Computed values

[RPBE//r²SCAN+rVV10] otherwise adsorbate-free InAs(110) surface, reaction AsH2C(CH3)3(g) + Cl* → AsHC(CH3)3* + HCl(g) (exchange with a surface group; the molecule's H atom bonds to the surface group's Cl atom, and the rest of the molecule stays on the surface) at a surface In atom, next to an H-covered As atom, in-plane cell area 1.57 nm² (remark: not checked against measurements; a lower path may exist; no saddle was found; the barrier may be largely the molecule's release from another site): Ea from the adsorbed state = 1.18 eV
[r²SCAN+rVV10] β-Si3N4(10-10) slab, initially unpassivated, carrying adsorbed hydrogen at an areal density of 6.0 atoms/nm², surface area of 1.32 nm² per cell (remark: a rebuilt layer, which a real surface needn't reach): energy of the highest occupied electronic state in the slab's upper half, with the vacuum level at zero = -5.28 eV, E_LUMO − E_vac for the upper half of the slab = -1.88 eV
[TASK] an O vacancy near the interface of HfSiO4 on Si(001), 0.8 Å into the amorphous HfSiO4 from interface 1, the upper (001) face of Si against HfSiO4, at a site bonded to 2 Si (remark: one site in one model; one charge is only metastable; a nearby site is lower; a lower state of another sort isn't counted; the same calculation in HSE06 missed its lab check): +1/0 CTL with respect to the VBM of Si = -1.10 eV
[transition-state theory on RPBE with r²SCAN+rVV10's prefactor] a single Mn adatom at an A step (with a square microfacet) of Ir(111) (remark: the same calculation in r2SCAN+rVV10 missed its lab check on barriers; only a scale, as the barrier is under 3 kT): per-path rate constant for adatom hopping on the terrace at 400 °C = 1.4e+11 s⁻¹
[DFT-PBEsol] BaF2 in Fm-3m, cubic, CaF2-type, under pure shear stress on (111) along [11-2] (remark: past the first instability in r2SCAN): shear stress (true) at 28% applied shear strain = 7.19 GPa, shear stress (true) at 31.5% applied shear strain = 8.01 GPa, shear stress (true) at 35% applied shear strain = 8.42 GPa
[DD-PBE0 on HSE06 geometries] AlN, Pt_Al defect, charge +2, spin 1/2, about Cs symmetry, nucleus: N with 3 Al at 1.90 to 1.95 Å and 1 Pt at 1.97 Å, 1.97 Å from the atom with the most spin, mean of 2 alike: isotropic part of the nitrogen-14 hyperfine tensor = 11.0 MHz, nitrogen-14 anisotropic hyperfine parameter (A∥ − a)/2 = 10.9 MHz, ¹⁴N quadrupole coupling constant e²qQ/h = 3.53 MHz, N↑ − N↓ in the atom's Voronoi cell = 0.195 electrons
[binary-encounter-Bethe (BEB) theory on G0W0 levels//ωB97X-D3(BJ)] gaseous GeMeCl, name: chloro(methyl)germanium (remark: not checked against measurements): incident electron energy at maximum ionization cross section = 62 eV
[r²SCAN+rVV10] α-cristobalite SiO2(101) surface with 4.9 single silanols/nm², etch step (*O)3SiBr + HF(g) → (*O)3SiF + HBr(g) (HF replacing Br), simulation cell of 1.63 nm² (remark: not checked against measurements): adsorption energy E_ads before reaction (negative = exothermic) = -0.64 eV
[DFT (LDA)] single-layer α-In2Se3-structured AlInSe3 with atomic planes Se/Al/Se/In/Se from the bottom up, the polar form is the one with its fourfold metal below, in a form with sixfold metals and the middle anion off-centre, on its own relaxed lattice (remark: not checked against measurements): energy relative to the polar phase = -16.02 meV per 5-atom cell
[LAK with a full core hole on r²SCAN geometries] gallium zinc oxide (amorphous, 1 Ga per 5 Zn), O atom (neighbours Zn at 1.91 Å (which has 4 O), Zn at 1.99 Å (4 O), Zn at 2.02 Å (4 O), Zn at 2.49 Å (5 O)), pristine, quenched model 7, 1 eV broadening, energies calibrated against the measured ZnO peak (remark: not checked against measurements; a learned potential made the glass): maximum cross-section σ_max of the 1st of 2 O K-edge absorption peaks = 1.00 Mb, maximum cross-section σ_max of O K-edge absorption peak 2 of 2 = 0.66 Mb
[r²SCAN+rVV10] acetic acid adsorbed on fluorinated anatase TiO2(001), with 4.7 terminal F per nm², non-dissociative adsorption, θ = 0.78 nm⁻² (remark: not checked against measurements; the real surface's reconstruction is left out): adsorption energy E_ads (negative = exothermic) = -1.45 eV
[LAK on r²SCAN geometries] amorphous In2O3, In atom (bonded to 6 O; to 5 O without the defect; 3.44 Å from the defect) at an O vacancy holding two H (charge +2; as one H on metal and a hydroxyl; the missing O was bonded to 3 In; nearest metals In at 2.2 Å, In at 2.3 Å, In at 2.4 Å, In at 3.2 Å and In at 3.2 Å) (remark: such values missed their lab check, which had only other elements; a learned potential made the glass): quadrupole coupling constant C_Q of ¹¹⁵In = -322 MHz
[DFT-r2SCAN] (001) surface of aminated monoclinic HfO2 with bridge-bonded NH2 (3.8 nm⁻²) and bridge-bonded OH (3.8 nm⁻²), recoil ejection of O from the surface, O bonded to 3 Hf atoms of the slab and 2.63 Å lower than the highest atom, initial velocity along the outward normal, 1.06 nm² supercell, T = 0 K (remark: on a coarse k-mesh that may miss the band edges): calculated electronic band gap of the surface slab before the recoil impulse = 4.31 eV
[HSE06 on r²SCAN geometries] InAlP2 (P-4m2) with Cd on 6.25% of the Al sites (6.8×10²⁰ cm⁻³), ordered alloy, periodic array of neutral dopants, at the undoped r2SCAN lattice, no spin-orbit coupling (remark: this method missed its lab check): m_opt,c of the pristine host under rigid-band hole doping to the same carrier concentration = 0.710 m_e, rigid-band basal-plane (⊥ c) hole optical mass of the dopant-free host at the same carrier concentration = 0.606 m_e
[RPBE//rev-vdW-DF2] elementary step Si3H8* ⟶ SiH3SiH2* + SiH3* on NbSi2(10-12) (Si termination) precovered with 7.8 CH3O/nm², in-plane cell area 1.53 nm² (remark: the surface itself rearranges; only an estimate, as no saddle converged): transition-state energy referenced to the vapour-phase reactant = 2.96 eV
[DFT-PBEsol] amorphous InGaZnO4 surface model (OH coverage = 6.9 nm⁻²), band of the symmetric Si-Cl stretch of Cl bonded to Si (mixed with the Si-Si stretch of Si bonded to three Cl and Si; the highest in wavenumber of 3 such; one mode per cell) at the reacting site before the step O-H* + O-Si(SiCl3)Cl2* → (O)2Si(SiCl3)Cl* + HCl (earlier: Si2Cl6 binds at O-H and loses Cl as HCl; SiCl3 = trichlorosilyl), in-plane cell area of 1.2 nm² (remark: one small patch, and a learned potential made the glass): d_avg of the bonds involved in the stretching mode = 2.057 Å
[r²SCAN ΔSCF on r²SCAN+rVV10 geometries] bare TiN(100) surface, C atom (in C6H14N; bonded to H, N and 2 C; one of 2 alike) of the adsorbed product of the step SiH3(NiPr2) → SiH3* + NiPr2*, coverage 0.86 × 10¹⁴ cm⁻² (remark: its lab check passed, but had no case like this; the product may have lower forms; the hole is probably overscreened in this small cell): C 1s core-level binding energy (CLBE, Fermi-level reference, aligned to one measured peak) = 286.38 eV
[DFT-r2SCAN] hexagonal La2O3, Ni_La defect, total spin moment of 3 μB in the 0 charge state and 2 μB in the -1 charge state (remark: the carrier changes its orbital on the way; from an extrapolated curve; such barriers missed their lab check, and real ones can be far lower): ΔEb for electron capture, q = 0 (classical, from potential energy curves along the configuration coordinate) = 0.71 eV
[LAK on r²SCAN geometries] amorphous mixed oxide of indium, gallium and zinc in the atomic proportions 1:1:2, O atom (bonded to 1 In, 2 Ga and 1 Zn at 1.90 to 2.41 Å), quenched structure 8, no defects (remark: such values missed their lab check; a learned potential made the glass): ¹⁷O C_Q = 2.10 MHz
[DFT-r2SCAN] amorphous In-Ga-Zn oxide (In:Ga:Zn = 1:1:4), O atom (bonded to 1 In, 1 Ga and 1 Zn; 2.64 Å from the defect) at an O vacancy holding two H (charge 0; as two H on metals; the missing O was bonded to 2 In and 2 Zn; nearest metals In at 2.0 Å, Zn at 2.1 Å, Zn at 2.2 Å, In at 2.9 Å and Ga at 3.1 Å) (remark: not checked against measurements; a learned potential made the glass; with the core hole its sign may differ): initial-state contribution to the O 1s binding energy shift from the average over O atoms in the defect-free film = -0.11 eV, O 1s binding energy shift without final-state effects, relative to the same atom in the absence of the defect = 0.25 eV
[r²SCAN ΔSCF] GaN, nearest-neighbor Li_Ga–Ge_Ga pair, charge -1, atom: Ge with 4 N at 1.82 to 1.90 Å, part of the defect (remark: such values missed their lab check): Ge 2p core-level binding energy shift relative to substitutional Ge on the Ga site in charge state +1 = -0.97 eV, initial-state Ge 2p binding-energy shift with respect to the Ge_Ga defect with charge +1 = -0.98 eV, Ge 2p XPS shift due to final-state effects (referenced to germanium substituting for gallium in the +1 charge state) = 0.01 eV
[r²SCAN+rVV10 with HSE06 band edges] monoclinic As2Te3, Ag_As defect, 4i Wyckoff site, 6 Te neighbours, mean distance 2.87 Å (remark: spin-orbit coupling matters here, and is left out; less sure for a partly filled d or f shell; this method missed its lab check): double acceptor level (−1/−2) above Ev = 0.42 eV, double acceptor level (−1/−2) below Ec = 0.34 eV
[r²SCAN+rVV10] wurtzite Al0.75Sc0.25N with Ca on 2.08% of the cation sites and Si on 2.08% of the cation sites, stress-free, one quasi-random Al34Sc12SiCaN48 cell, lowest unconstrained path found for polarization reversal in 48 formula units (remark: not checked against measurements): polarization reversal barrier = 73.6 meV per formula unit
[transition-state theory with Eckart tunneling on ωB97M-V//ωB97X-D3(BJ)] the gas-phase protolysis Pt(CH3O)(CH3)(CO)2 + CH3OH → Pt(CH3O)2(CO)2 + CH4 (remark: this method missed its lab check on rates): decadic logarithm of the reaction rate constant in cm³ per molecule per second at 100 °C in the high-pressure limit = -41.3, decadic logarithm of the reaction rate constant in cm³ per molecule per second at 200 °C in the high-pressure limit = -35.8, decadic logarithm of the reaction rate constant in cm³ per molecule per second at 300 °C in the high-pressure limit = -32.1, decadic logarithm of the reaction rate constant in cm³ per molecule per second at 400 °C in the high-pressure limit = -29.5
[r²SCAN+rVV10 on rev-vdW-DF2 geometries] bare NiAl(110) surface, ordered monolayer of the phosphonic acid C12H27O3P (R-PO(OH)2 → RPO3H* + ½ H2, R = dodecyl) (remark: this kind of calculation missed its lab check): optimal packing density in terms of energy per molecule, comparing 3.46 and 4.33 = 4.33 molecules/nm²
[LAK with a full core hole on r²SCAN geometries] amorphous In-Ga-Zn oxide (In:Ga:Zn = 3:2:1), mean spectrum of 8 random O atoms, defect-free, quenched sample 5, 1 eV broadening, energy scale calibrated to ZnO's measured peak (remark: not checked against measurements; a learned potential made the glass): height of the only peak in the O K-edge absorption cross-section = 0.93 Mb
[LAK with a full core hole on r²SCAN geometries] indium gallium oxide (amorphous, 1 In per 2 Ga), O atom (neighbours Ga at 1.91 Å (which has 5 O), Ga at 1.93 Å (4 O), In at 2.21 Å (6 O), In at 2.35 Å (5 O); 2.06 Å from the defect) at an O vacancy (charge +2; the missing O was bonded to 1 In and 2 Ga; nearest metals In at 1.9 Å, Ga at 2.0 Å, Ga at 2.1 Å, In at 3.3 Å and In at 3.4 Å), 1 eV broadening, energies calibrated against the measured ZnO peak (remark: not checked against measurements; a learned potential made the glass; includes a lasting rearrangement of the glass): maximum cross-section σ_max of the 1st of 2 O K-edge absorption peaks = 1.28 Mb, maximum cross-section σ_max of O K-edge absorption peak 2 of 2 = 0.81 Mb
[r²SCAN-D4//ωB97X-D3(BJ)] gas-phase dissociative ionization e⁻ + Fe(CO)4(NMe3) → Fe(CO)3(NMe3) + CO⁺ + 2 e⁻ (remark: not checked against measurements; the double hybrid and the other functionals disagree): reaction threshold energy from thermochemistry at 0 K = 15.29 eV
[r²SCAN+rVV10] m-Hf0.5Zr0.5O2 (110) slab in vacuum (P21/c, 8 cation layers), ordered in alternate Hf and Zr planes, surface peroxide formed by adding 3 O per face to a 38 Å² cell (remark: not checked against measurements): cation interlayer relaxation Δd_1,2 vs. bulk (counted from the higher-E_vac surface) = -2.9 %, cation interlayer relaxation Δd_2,3 vs. bulk (counted from the higher-E_vac surface) = 0.5 %, cation interlayer relaxation Δd_3,4 vs. bulk (counted from the higher-E_vac surface) = 1.1 %, cation interlayer relaxation Δd_4,5 vs. bulk (counted from the higher-E_vac surface) = 0.0 %, cation interlayer relaxation Δd_5,6 vs. bulk (counted from the higher-E_vac surface) = -0.4 %, cation interlayer relaxation Δd_6,7 vs. bulk (counted from the higher-E_vac surface) = 2.6 %
[RPBE] Mn at the coincidence interface of Cu(111) with O-terminated α-quartz SiO2(0001), one solute atom per 0.66 nm², matched at 4:1 surface cells, rotated by 0°, SiO2 strained by 2.8% and 2.8% (remark: the same calculation in r2SCAN missed its lab check; an idealized interface, with no sites tried inside the SiO2; the fracture surfaces are metastable; may depend strongly on the coverage; the conductor would break within itself first; the bare oxygen-rich face may have a lower form): Rice-Wang change in work of separation per solute atom, solute on the Cu fracture surface (negative if embrittling) = 0.84 eV
[rev-vdW-DF2] dissociation step *RhO(CH2CHCH2) → *RhO + *CH2CHCH2 on the (100) facet of Rh (remark: this method puts whole depositions too far uphill): ΔrE for separately adsorbed species = 0.01 eV
[LAK on r²SCAN geometries] gallium zinc oxide (amorphous, 1 Ga per 1 Zn), O atom (bonded to 1 Ga and 3 Zn; 3.34 Å from the defect) (the higher in coupling of 2 such) at interstitial H (charge -1; as a hydroxyl; nearest metals Zn at 2.4 Å, Ga at 2.4 Å, Zn at 2.4 Å, Zn at 2.6 Å and Ga at 3.2 Å) (remark: such values missed their lab check; a learned potential made the glass; metals trap two of the electrons; includes a lasting rearrangement of the glass; the sign means little, as η is near 1): ¹⁷O C_Q = -1.87 MHz